{"formula": "Ga3Al5O12", "sg": "Cm", "xc": "HSE06 hybrid DFT", "net magnetization [μ_B/atom]": 0.00}
{"formula": "BaTiSi2O7", "sg": "P4bm, No. 100", "xc": "r2SCAN meta-GGA", "net magnetization [μ_B/atom]": 0.00}
{"formula": "Sc3Os4In", "sg": "Im-3m", "xc": "r2SCAN meta-GGA", "net magnetization [μ_B/atom]": 0.17}
{"formula": "In2ZrS4", "sg": "Imma, No. 74", "xc": "r2SCAN meta-GGA", "net magnetization [μ_B/atom]": 0.00}
{"formula": "cyclodecasulfur (S)", "xc": "HSE06+D3", "net magnetization [μ_B/atom]": 0.00}
{"formula": "GeAsSe", "sg": "P-3m1", "xc": "r2SCAN+rVV10", "net magnetization [μ_B/atom]": 0.00}
{"formula": "Mn2Al3", "sg": "I4/mmm, No. 139", "xc": "r2SCAN meta-GGA", "net magnetization [μ_B/atom]": 0.00}
{"formula": "AlHfBO5", "sg": "P-1", "xc": "r2SCAN meta-GGA", "net magnetization [μ_B/atom]": 0.00}
{"formula": "Cu2S", "sg": "Pbcn, No. 60", "xc": "HSE06 hybrid DFT", "net magnetization [μ_B/atom]": 0.00}
{"formula": "ZnPt3O7", "sg": "R-3", "xc": "HSE06 hybrid DFT", "net magnetization [μ_B/atom]": 0.00}
{"formula": "BaAu2SiS4", "sg": "C2221, No. 20", "xc": "r2SCANh", "net magnetization [μ_B/atom]": 0.00}
{"formula": "MnCo2Al4", "sg": "R-3m, No. 166", "xc": "r2SCAN meta-GGA", "net magnetization [μ_B/atom]": 0.00}
{"formula": "ScMgNiGa2Al10", "sg": "P4mm, No. 99", "xc": "DFT (PBEsol)", "net magnetization [μ_B/atom]": 0.00}
{"formula": "chalcopyrite MgSiP2", "sg": "I-42d", "xc": "r2SCANh", "net magnetization [μ_B/atom]": 0.00}
{"formula": "Fe3TaSb2O12", "sg": "Cmmm", "xc": "r2SCAN+U", "net magnetization [μ_B/atom]": 0.00}
{"formula": "HgGaAlSiAs4", "sg": "P222, No. 16", "xc": "HSE06 hybrid DFT", "net magnetization [μ_B/atom]": 0.00}